Simulation summary

Calculations on LiUSiO5 in P21/c with r²SCAN yield a largest atomic moment of 0.89 μB, a magnetisation of 0.00 T and a lead of parallel spins over the best other order of -3.8 meV per magnetic atom.
With r²SCAN, we obtain for calcium diazenide in I4/mmm a largest atomic moment of 0.25 μB, a magnetisation of 0.00 T, a size of the spin polarisation at Fermi level of 0.0 % and a lead of parallel spins over the best other order of -43 meV per magnetic atom.
Calculations on Ca3BC2 in P4/mmm with r²SCAN yield a largest atomic moment of 0.06 μB, a magnetisation of 0.07 T, a size of the spin polarisation at Fermi level of 35 % and a lead of parallel spins over the best other order of 51.3 meV per magnetic atom.
With r²SCAN, we obtain for 3R-niobium disulfide (remark: the magnetic order is undecided) a largest atomic moment of 0.46 μB, a magnetisation of 0.16 T, a size of the spin polarisation at Fermi level of 74 % and a lead of parallel spins over the best other order of 2 meV per magnetic atom.